| Compound | Space group | System | Method | Remark | Maximum zone-center phonon frequency (no LO-TO splitting) [1/cm] |
|---|---|---|---|---|---|
| Zr₂NbIr₂ | No. 71 | - | PET-OMat-S (machine-learned potential) | without LO-TO splitting | 227 |
| CuSnF₆ | No. 2 | - | MACE-MPA-0 (machine-learned potential) | doubtful; without LO-TO splitting | 524 |
| CsC₂O₂ | No. 12 | uniaxial strain ∥ [010]: +2.4% | r2SCAN | without LO-TO splitting | 1787 |
| AlP | No. 136 | - | LDA | without LO-TO splitting | 469 |
| AuIn₃As₂Te₂ | No. 115 | at a pressure of 8 GPa | PBEsol | without LO-TO splitting | 248 |
| LiMoOsAl | F-43m | +1.2% biaxial strain in the (001) plane | HSE06 | without LO-TO splitting | 481 |
| 2H-WTe₂ | - | under biaxial strain of +0.8% in the (0001) plane | rVV10 | without LO-TO splitting | 229 |
| Zr6Al3CN2 | C2/m | - | r2SCAN | without LO-TO splitting | 594 |
| GaVO4 | I-4 | at 6 GPa | r2SCAN | without LO-TO splitting | 901 |
| Mg3N2 | P63/mmc | -2.25% biaxial strain in the (0001) plane | SevenNet-0 (machine-learned potential) | without LO-TO splitting | 680 |
| B2 PdAl | - | under +3.38% shear between [110] and [001] | HSEsol | without LO-TO splitting | 261 |
| Ni₂Te | No. 194 | - | PBEsol | without LO-TO splitting | 237 |
| LaGd₂In | No. 123 | - | PBEsol | not the ground state; without LO-TO splitting | 125 |
| Rb2PdS2 | Immm | - | PET-OMat-S+D3(BJ) (machine-learned potential) | without LO-TO splitting | 318 |
| W₆AlSi | No. 200 | - | SevenNet-0 (machine-learned potential) | without LO-TO splitting | 294 |
| Mg2TaCu | I4/mmm | - | PBEsol | without LO-TO splitting | 303 |
| Ca₂Ir₃Si | No. 166 | - | HSE06 | without LO-TO splitting | 295 |
| Hf₄AgGa | No. 97 | - | PBEsol | without LO-TO splitting | 279 |
| Ag₂Si | No. 71 | - | PET-OMAD-S (machine-learned potential) | without LO-TO splitting | 180 |
| ScNbGe | No. 129 | - | HSE06 | without LO-TO splitting | 275 |
| B₅N₂As₂Sb | No. 160 | - | MACE-MPA-0 (machine-learned potential) | without LO-TO splitting | 932 |
| Bi2O2Te | I4/mmm | +0.8% biaxial strain in the (110) plane | PBEsol | without LO-TO splitting | 398 |
| ScRuCo₂C | No. 123 | under biaxial strain of +1% in the (001) plane | PBEsol | without LO-TO splitting | 601 |
| Pb₃HgSe₄ | No. 123 | - | HSE06 | without LO-TO splitting | 162 |